First-principles data

* C14 Laves phase Tc2Sc: r2SCAN density 7.95 g cm⁻³, E_hull (compound itself excluded from the hull) -109 meV/atom, cohesive energy per atom 5.83 eV/atom, DOS at EF 1.04 per eV per atom